First-principles data

Within r²SCAN, a neutral Ba-on-Zn antisite in BaZnCr2O8 [R-3] (48-atom cell) is found to have a mean outward shift of the defect site's first shell of neighbours of 0.441 Å and a largest shift of a host atom of 0.464 Å.
Within r2SCAN+D3(BJ), a sheet of NiNb2S4Se2 [C2/m] (1 layer) is found to have a work function of 5.5 eV.
An isolated sheet of SrCaI₄ [P2/m, no. 10] (1L nanosheet) was studied in HISS+SOC (remark: doubtful), where its mean electron effective mass equals 0.51 electron masses.
Within HSE06, CoIr₇Ge₈ [R3, no. 146] (remark: doubtful: it includes the strain energy of another functional's geometry) is found to have an energy of mixing from CoGe and IrGe in the P213 structure of 11.02 meV/atom.
Within HSE06, substitutional silicon on the arsenic site in In₆AsSb₅ [C2, no. 5] (substitution level 1/4) is found to have a theoretical widest gap near the Fermi level of 0.261 eV and a theoretical gap between filled and empty levels of 0.000 eV.
Substitutional antimony on the silicon site (12-fold site) in C49-titanium disilicide (substitution level 1/36) was studied in optB88-vdW, where its density of states within about 0.4 eV of the Fermi level equals 0.322 states/eV per atom.
Within r²SCAN, neutral platinum on the lanthanum site in La₂Pt₃NiSi₄ [P4̄m2, no. 115] (30-atom simulation cell, with respect to the elemental phases) is found to have a formation energy of 3.8 eV.
Within PBEsol, TaNbPd₄ [Cmmm, no. 65] (remark: doubtful: it relaxed to a cell whose proportions differ from the given one's by over 8%) is found to have a density of states within about 0.4 eV of the Fermi level of 0.600 states/eV per atom and an energy of mixing from TaPd2 and NbPd2 in the I4/mmm structure of -0.215 meV/atom.
Within HSE06, Se substituting for O (site 9 of 9) in Ba2V3O9 [P21] (1 in 18) is found to have a theoretical widest gap near the Fermi level of 2.859 eV, a theoretical gap between filled and empty levels of 2.859 eV, a net spin moment of the cell of 2 μB and a largest spin moment on one atom of 0.782 μB.
Within PBEsol, FeCo₂Ni [P4mm, no. 99] is found to have a volume of 11 Å³ per atom.
A neutral vacant palladium site (site 3 of 3) in Mg₆Pd₅Sn [C2/m, no. 12] (24-atom simulation cell, with respect to the elemental phases) was studied in r2SCAN+rVV10 (remark: doubtful: it includes the strain energy of another functional's geometry), where its formation energy equals 1.5 eV.
Neutral interstitial boron in La₂AgGa₂ [C2/m, no. 12] (supercell size: 30 atoms) was studied in PBEsol, where its largest shift of a host atom equals 0.339 Å.
The (110) surface of silver aluminate (AgAlO₂) [I4̄2d, no. 122] (thickness t = 8.7 Å) was studied in LDA, where its electron affinity equals 5.1 eV.
Mn substituting for Cu in BeCu2SiTe4 [I-42m] (1 in 8) was studied in r²SCAN (remark: doubtful: the moment doesn't fit the electron count, so bands are partly filled on this k-mesh), where its net spin moment of the cell equals 4.497 μB and its largest spin moment on one atom equals 4.311 μB.
A neutral vacant carbon site in V₄AuAlC₂ [P6̄m2, no. 187] (32-atom simulation cell, with respect to the elemental phases) was studied in r2SCAN+SOC (remark: doubtful: it includes the strain energy of another functional's geometry), where its formation energy equals 2.9 eV.
Within r²SCAN, RbAu₃Se₂ [P3̄m1, no. 164] is found to have a bulk modulus of 15 GPa.